DFT results

the 180° domain wall on (110) in tetragonal BaTiO3, at -1.5% biaxial strain across the polar axis by LDA on r2SCAN+rVV10 geometries (remark: not checked against measurements; may not be converged with the cell's length) → areal energy barrier for rigid domain-wall motion by one step 61.4 mJ/m²
(110) boundary between ferroelectric domains with polarizations 180° apart in tetragonal KNbO3, ε_xx = ε_yy = -1%, polar axis along z by LDA on r2SCAN+rVV10 geometries (remark: not checked against measurements; the path didn't fully converge; may not be converged with the cell's length) → areal energy barrier for rigid domain-wall motion by one step 57.8 mJ/m²
180-degree domain wall lying in (010) in ferroelectric Pca21 ZrO2, with the tetragonal pattern reversed and the polar layers shifted by half a cell, at +2% biaxial strain across the polar axis by PBEsol (remark: not checked against measurements; the path didn't fully converge) → wall-migration barrier for the entire wall advancing one step, each O staying in its own cation tetrahedron 243.7 mJ/m²
180-degree domain wall lying in (010) in ferroelectric Pca21 HfO2, with the tetragonal pattern reversed and the polar layers shifted by half a cell, at +2% biaxial strain across the polar axis by HSE06 on r2SCAN+rVV10 geometries (remark: not checked against measurements; the path didn't fully converge) → wall-migration barrier for the entire wall advancing one step, each O staying in its own cation tetrahedron 250.8 mJ/m²
(110) boundary between ferroelectric domains with polarizations 180° apart in tetragonal PbTiO3, with a and b clamped to SrTiO3 by LDA on r2SCAN+rVV10 geometries (remark: not checked against measurements; may not be converged with the cell's length) → areal energy barrier for rigid domain-wall motion by one step 68.5 mJ/m²
180-degree domain wall lying in (100) in ferroelectric Pca21 Hf0.5Zr0.5O2, with the tetragonal pattern kept and the polar layers shifted by half a cell, cations ordered in planes that alternate along c, at -2% biaxial strain across the polar axis by LDA on r2SCAN+rVV10 geometries (remark: not checked against measurements; no true barrier, as the top lies below an end in this method) → wall-migration barrier for the entire wall advancing one step, each O staying in its own cation tetrahedron -2.3 mJ/m²
180° wall between polar domains on the (10-10) plane of wurtzite CuI, zigzag inversion domain boundary of IDB* type, (0001) biaxial strain of -3% by LDA on r2SCAN+rVV10 geometries (remark: not checked against measurements; a lower form on the path isn't counted) → areal energy barrier for rigid domain-wall motion by one step 209.3 mJ/m²